First-principles data

Ir2Ni12CuAg (Cmmm, No. 65) by BEEF-vdW (remark: doubtful: it includes the strain energy of another functional's geometry) => excess enthalpy over a mechanical mixture of Fmmm IrNi6Cu and Fmmm IrNi6Ag 4.060 meV/atom